We ran DFT-r2SCAN on YZr8 [P6/mmm] and found that its N(E) within ~0.2 eV of E<sub>F</sub> is 0.656 states/eV per atom.

When Bi<sub>2</sub>FeO<sub>6</sub>Sr [R3] is calculated with DFT-r2SCAN, the net magnetization is 0.40 Bohr magnetons per atom.